Calculated properties

monoclinic In₂AlPSb₂ (space group Cm, monoclinic) by DFT-LDA (remark: without LO-TO splitting) → highest-frequency Γ mode without LO–TO splitting 411 cm⁻¹
monoclinic ordered CdSe₀.₅S₀.₅ (space group C2/m, monoclinic) by r2SCAN meta-GGA (remark: without LO-TO splitting) → highest-frequency Γ mode without LO–TO splitting 235 cm⁻¹
tetragonal MgCoGe (space group P4/nmm, tetragonal), biaxial ε∥ = +1.5%, (001) plane by r2SCAN meta-GGA (remark: without LO-TO splitting) → highest-frequency Γ mode without LO–TO splitting 287 cm⁻¹
tetragonal Al₃N₂P (space group I4̄m2, tetragonal) by PET-MAD-S 1.6 (machine-learned potential) (remark: without LO-TO splitting) → highest-frequency Γ mode without LO–TO splitting 674 cm⁻¹
tetragonal Mn₂CoZn (space group P4mm, tetragonal), pressure: 2.5 GPa by PET-OMat-S (machine-learned potential) (remark: without LO-TO splitting) → highest-frequency Γ mode without LO–TO splitting 253 cm⁻¹
monoclinic ordered Mg₀.₂₅Cd₀.₅Hg₀.₂₅Te (space group Pm, monoclinic), pressure: 2 GPa by PET-OMat-S (machine-learned potential) (remark: without LO-TO splitting) → highest-frequency Γ mode without LO–TO splitting 257 cm⁻¹
trigonal PtPbBiO₆ (space group P312, trigonal) by HSE06 hybrid DFT (remark: without LO-TO splitting) → highest-frequency Γ mode without LO–TO splitting 586 cm⁻¹
GeSe2 (space group I41/amd) by HISS (remark: without LO-TO splitting) → highest-frequency Γ mode without LO–TO splitting 178 cm⁻¹
Ru2ZnP (space group P4/mmm) by PET-MAD-S 1.6 (machine-learned potential) (remark: without LO-TO splitting) → highest-frequency Γ mode without LO–TO splitting 357 cm⁻¹
cubic ScNbCo₄ (space group F4̄3m, cubic), biaxial ε∥ = +2%, (110) plane by PET-OMat-S (machine-learned potential) (remark: without LO-TO splitting) → highest-frequency Γ mode without LO–TO splitting 321 cm⁻¹
monoclinic Sn₃Si₅GeC₃ (space group Cm, monoclinic), biaxial ε∥ = -1.5%, (001) plane by r2SCAN meta-GGA (remark: without LO-TO splitting) → highest-frequency Γ mode without LO–TO splitting 723 cm⁻¹
orthorhombic ordered Al₀.₂₅Sc₀.₂₅In₀.₅N (space group Cmmm, orthorhombic) by r2SCAN meta-GGA (remark: without LO-TO splitting) → highest-frequency Γ mode without LO–TO splitting 670 cm⁻¹
rhombohedral ordered Mg₀.₄Zn₀.₆S₀.₂Se₀.₈ (space group R3m, rhombohedral) by PBE0 (remark: without LO-TO splitting) → highest-frequency Γ mode without LO–TO splitting 338 cm⁻¹
trigonal ordered SnS₀.₅Se₁.₅ (space group P3̄m1, trigonal) by r2SCAN+rVV10 (remark: without LO-TO splitting) → highest-frequency Γ mode without LO–TO splitting 299 cm⁻¹
YTeBr (space group Pmmn), -1% biaxial strain in the (001) plane by PET-MAD-S 1.6+D3(BJ) (machine-learned potential) (remark: without LO-TO splitting) → highest-frequency Γ mode without LO–TO splitting 200 cm⁻¹
rhombohedral WV₂C₂ (space group R3̄m, rhombohedral) by SG4 (remark: without LO-TO splitting) → highest-frequency Γ mode without LO–TO splitting 656 cm⁻¹
tetragonal AlBAs₂ (space group P4̄m2, tetragonal) by DFT (PBEsol) (remark: without LO-TO splitting) → highest-frequency Γ mode without LO–TO splitting 623 cm⁻¹
Ag2CdZrSe2Te2 (space group Fmm2) by DFT (PBEsol) (remark: without LO-TO splitting) → highest-frequency Γ mode without LO–TO splitting 258 cm⁻¹
RbNa2SbO4 (space group I-42m), +3% biaxial strain in the (001) plane, other dimensions held by DFT (PBEsol) (remark: without LO-TO splitting) → highest-frequency Γ mode without LO–TO splitting 691 cm⁻¹
trigonal Bi₄As₂Se₃ (space group P3̄m1, trigonal) by HSE06+D3 (remark: without LO-TO splitting) → highest-frequency Γ mode without LO–TO splitting 185 cm⁻¹
orthorhombic La₂PdGa (space group Amm2, orthorhombic) by DFT (PBEsol) (remark: without LO-TO splitting) → highest-frequency Γ mode without LO–TO splitting 164 cm⁻¹
Mg6PdIn2 (space group P-62m) by MACE-MPA-0 (machine-learned potential) (remark: without LO-TO splitting) → highest-frequency Γ mode without LO–TO splitting 217 cm⁻¹
TiCoCuGa (space group F-43m), at 4 GPa by HSE06 hybrid DFT (remark: without LO-TO splitting) → highest-frequency Γ mode without LO–TO splitting 274 cm⁻¹
half-Heusler ScPdBi by r2SCAN meta-GGA (remark: without LO-TO splitting) → highest-frequency Γ mode without LO–TO splitting 192 cm⁻¹
orthorhombic CsMgAgS₂ (space group Cmme, orthorhombic), biaxial ε∥ = +3%, (010) plane by PET-OMAD-S+D3(BJ) (machine-learned potential) (remark: without LO-TO splitting) → highest-frequency Γ mode without LO–TO splitting 386 cm⁻¹
BaPdGe3 (space group I4mm), at 0.5 GPa by DFT (PBEsol) (remark: without LO-TO splitting) → highest-frequency Γ mode without LO–TO splitting 207 cm⁻¹
Cs4BeP2 (space group R-3m) by r2SCAN meta-GGA (remark: without LO-TO splitting) → highest-frequency Γ mode without LO–TO splitting 859 cm⁻¹
trigonal ordered GaP₀.₅As₀.₂₅Sb₀.₂₅ (space group P3m1, trigonal), -2% [11̄00] uniaxial strain by GFN1-xTB (tight binding) (remark: without LO-TO splitting) → highest-frequency Γ mode without LO–TO splitting 334 cm⁻¹
Nb3Ti3Ge2Si (space group P-62m) by DFT (PBEsol) (remark: without LO-TO splitting) → highest-frequency Γ mode without LO–TO splitting 488 cm⁻¹
diamond (carbon), under +3.38% shear between [001] and [110] by DFT (PBEsol) (remark: without LO-TO splitting) → highest-frequency Γ mode without LO–TO splitting 1350 cm⁻¹; vs observed: unstrained C (diamond, Fd-3m): highest zone-centre phonon 1331 cm⁻¹ (Raman)
hexagonal Pd₃Al (space group P6₃/mmc, hexagonal) by EAM (force field) (remark: without LO-TO splitting) → highest-frequency Γ mode without LO–TO splitting 287 cm⁻¹
monoclinic BaCF (space group C2/m, monoclinic), biaxial ε∥ = -1.2%, (001) plane by DFT (PBEsol) (remark: without LO-TO splitting) → highest-frequency Γ mode without LO–TO splitting 1870 cm⁻¹